Simulation summary

cubic Y2O3, F substitutional on O next to a Hf substitutional on Y (F_O–Hf_Y), charge -2, spin 1, on the Y site with 6 O at a mean 2.28 Å, about C1 symmetry, nucleus: Y with 6 O at 2.24 to 2.39 Å, 3.79 Å from the atom with the most spin by r2SCAN on HSE06 geometries (remark: hardly checked against measurements for such a metal; the orbital term is left out, and may be large; the isotropic part lacks core polarization) → isotropic HFCC of ⁸⁹Y -9.60 MHz, anisotropic ⁸⁹Y hyperfine parameter b (A∥ = a + 2b) -1.59 MHz